Computed values

slab model of the tetragonal HfO₂ (100) surface (P42/nmc, free-standing, 8 cation layers), HCl adsorbed on both surfaces at 3 per 37 Å² each, indexed to lattice parameters 3.6, 3.6 and 5.2 Å / r2SCAN+rVV10 (remark: not checked against measurements; some molecules are loosely bound and turn easily; sensitive to the arrangement of H) / size of the vacuum-level shift from one face to the other 0.00 eV